First-principles data

## Si(100)-(2×1), with one OH and one H on each dimer, and every OH on the same side of the row, O atom (in CO2; bonded to C) of reacted CO2 (inserted into a surface Si-Si bond), coverage 0.85 per nm²
r2SCAN on r2SCAN+rVV10 geometries results
remark: other products may be lower; less sure, as electrons probably drifted into a level that the hole pulls down
final-state Bader charge of O, including the core-hole charge: -0.71 e
adsorbate Bader electron gain in the core-hole state (overstates charge transfer): 0.46

## β-Ga2O3, gallium–oxygen divacancy (VGa–VO), charge -1, on the Ga site with 4 O at 1.84 to 1.87 Å, the Ga site with 4 O at 1.84 to 1.87 Å, the O site with 3 Ga at 1.84 to 1.94 Å and the Ga site with 4 O at 1.84 to 1.87 Å, atom: O with 3 Ga at 1.89 to 1.94 Å, 2.0 Å from the defect
r²SCAN results
net Bader charge on O in the ground state: -1.26 e
O Bader charge variation ΔQ with respect to the perfect lattice: 0.05 e

## Si2N2O [Cmc21], Zn on Si's site, charge -2, atom: O with 1 Si at 1.56 Å and 1 Zn at 1.88 Å, 1.9 Å from the defect
r²SCAN results
net Bader charge on O in the ground state: -1.52 e
O Bader charge variation ΔQ with respect to the perfect lattice: 0.13 e

## low-cristobalite SiO2 (101) facet carrying trimethylsilyloxy groups at 2.4/nm² and OH at 2.4/nm², O atom (in a molecule with no bond to the surface; bonded to H and C; accepting an H bond from O, donating an H bond to O) of intact adsorbed EtOH, at a coverage of 0.61/nm²
r2SCAN on r2SCAN+rVV10 geometries results
remark: one of several forms of this termination
O Bader charge (ground state): -1.23 e
final-state Bader charge of O, including the core-hole charge: -0.74 e
adsorbate Bader electron gain in the core-hole state (overstates charge transfer): 0.13